{"formula": "EuF5Ni", "sg": "C2/c", "xc": "r2SCAN+U", "elastic modulus c44 [GPa]": 35.2, "elastic modulus c55 [GPa]": 62.7, "elastic modulus c66 [GPa]": 18.8, "elastic modulus c15 [GPa]": 58.7, "elastic modulus c25 [GPa]": -28.2, "elastic modulus c35 [GPa]": -23.9}
{"formula": "LiNbO3", "sg": "P4mm", "xc": "r2SCAN meta-GGA", "distance to the convex hull [meV per atom]": 86, "cohesive energy [eV atom⁻¹]": 6.02, "crystal density [g/cm³]": 3.91, "experiment": "LiNbO3 (R3c): density = 4.7 g/cm³ (single crystal, Li-deficient)"}
{"formula": "CoMn2Sb", "sg": "Imm2", "xc": "r2SCAN meta-GGA", "Fermi-level DOS including spin-orbit effects [per eV per atom]": 0.58}
{"formula": "La5Pt2In", "sg": "I4/mcm", "xc": "r2SCAN meta-GGA", "La 5d PDOS at E_F (states/eV/La atom)": 0.91, "La 4f PDOS at E_F (states/eV/La atom)": 0.11, "Pt 5d PDOS at E_F (states/eV/Pt atom)": 0.12, "In 5s PDOS at E_F (states/eV/In atom)": 0.042, "In 5p PDOS at E_F (states/eV/In atom)": 0.66}